Simulation summary

The Na_i defect in monoclinic ScAl7N8 (Cm) (an ordered alloy) was studied in HSE06 (remark: this charge state isn't settled), where its d_min(Na–N), q = -1 equals 2.15 Å.
Within RPBE//rev-vdW-DF2, H2O* + I* → HI* + OH* on Si-terminated tetragonal MoSi2(112) is found to have an activation energy relative to the separately adsorbed reactants of 0.52 eV.